{"compound": "3C-SiC", "space_group": "F-43m", "method": "GFN1-xTB (tight binding)", "total energy with respect to the R3m structure [meV/atom]": -18.94}